Q: What does hybrid DFT (HSE06) give for Sc on Al's site next to a vacancy of Al in wurtzite AlN (space group P63mc) (charge -1, spin 1, about Cs symmetry, nucleus: Al with 4 N at 1.87 to 1.89 Å, 1.89 Å from the atom with the most spin, mean of 2 alike) (remark: the isotropic part lacks core polarization)?
A: The smallest-magnitude principal value of the ²⁷Al hyperfine tensor is -11.0 MHz, the principal ²⁷Al hyperfine coupling of second-largest magnitude is -12.9 MHz and the largest-magnitude principal component of A(²⁷Al) is -13.3 MHz.

Q: What does hybrid DFT (HSE06) give for Al on Hf's site next to Ta on Hf's site in monoclinic HfO2 (space group P21/c) (charge -1, spin 1/2, about C1 symmetry, nucleus: Al with 6 O at 1.85 to 2.10 Å, part of the defect, 3.76 Å from the atom with the most spin) (remark: the isotropic part lacks core polarization)?
A: The smallest-magnitude principal value of the ²⁷Al hyperfine tensor is 3.28 MHz, the principal ²⁷Al hyperfine coupling of second-largest magnitude is 3.34 MHz and the largest-magnitude principal component of A(²⁷Al) is 4.75 MHz.